OFR2 run on ThAu2In (Fm-3m) finished: computed energy gap = 0.00 eV
HISS run on AgCNO (No. 11), two-dimensional (2D) nanosheet, N = 3 layers finished: computed energy gap = 4.69 eV
HSE06 run on B4Nb3 (No. 71) finished: computed energy gap = 0.00 eV; vs observed: band gap = 0 eV (metallic, no gap)
HSE06 run on Ca2Au6Sb (P-3m1) finished: computed energy gap = 0.00 eV
HSE06 run on ordered SrZnGe0.5Sn0.5 (No. 187), (11-20) surface plane, film 4.5 angstroms in thickness finished: computed energy gap = 0.72 eV
r²SCAN run on InScSr (No. 129), (100) surface plane, film 9.8 angstroms in thickness finished: computed energy gap = 0.16 eV
LDA run on Pt4Rh, (110)-oriented film, thickness ≈ 9 Å, indexed as {210} in the underlying cubic cell finished: computed energy gap = 0.00 eV
HISS run on Ni3Rh2, (0001)-oriented film, slab thickness ca. 10 Å, Miller indices {111} in the underlying cubic lattice, Co substitution at the outermost Ni positions finished: computed energy gap = 0.00 eV
HSE06 run on lithium indium diselenide (No. 166), (10-10) surface plane, film 7.9 angstroms in thickness finished: computed energy gap = 0.00 eV; vs observed: bulk LiInSe2 (orthorhombic, Pna21): band gap = 2.86 eV (direct)
HSE12 run on magnesium telluride, (010)-oriented film, ≈14 Å thick, Te → S substitution at the outermost Te sites finished: computed energy gap = 2.96 eV
HSE06 run on Hg3STe2 (No. 8) finished: computed energy gap = 0.00 eV
HISS run on B2NP (No. 31), (100) surface plane, film 4.3 angstroms in thickness finished: computed energy gap = 2.18 eV
r²SCAN run on aluminum selenide (No. 109) finished: computed energy gap = 3.10 eV; vs observed: Al2Se3 (α): band gap = 3.1 eV
optB88-vdW run on Au2LaPt2 (No. 71) finished: computed energy gap = 0.00 eV
r²SCAN run on Cu2Si2Sr (No. 139), (100) surface plane, film 8.3 angstroms in thickness finished: computed energy gap = 0.00 eV
HSE12s run on Cs2PdS2 (No. 71), (010) surface plane, film 11.0 angstroms in thickness finished: computed energy gap = 1.67 eV
BLYP run on BaGe2IrRu (No. 119) finished: computed energy gap = 0.00 eV
HISS run on AgPbSm (No. 186) finished: computed energy gap = 0.00 eV
r²SCAN run on Ta10W (No. 12), (001) surface plane, film 12.3 angstroms in thickness finished: computed energy gap = 0.00 eV
M06-SX run on ordered Cu2NiSi0.5Ge0.5O5 (No. 8) finished: computed energy gap = 3.86 eV
r²SCAN run on Cs3IrH6 (Fm-3m) finished: computed energy gap = 3.21 eV
RS-DDH run on ordered Cs1.5K0.5TeCl4I2 (No. 115) finished: computed energy gap = 3.32 eV
PBEsol run on aluminum antimonide (No. 136), (100) surface plane, film 18.7 angstroms in thickness finished: computed energy gap = 0.38 eV; vs observed: bulk AlSb (zincblende, F-43m): band gap = 1.65 eV
HSE06 run on AsLiSSe (No. 8), (010) surface plane, film 13.2 angstroms in thickness finished: computed energy gap = 1.04 eV